[HSE06 hybrid DFT] diamond (carbon), Mo at a substitutional site, charge 0, spin 1, about Td symmetry, nucleus: C with 3 C at 1.50 Å and 1 Mo at 1.86 Å, 1.86 Å from the atom with the most spin, mean of 4 alike: ¹³C hyperfine A-tensor eigenvalue closest to zero = -13.8 MHz, A(¹³C) principal value (second largest in magnitude) = -14.1 MHz, ¹³C hyperfine tensor eigenvalue with the largest absolute value = -14.1 MHz, part of the ¹³C hyperfine constant a_iso due to core-electron spin polarization = 2.78 MHz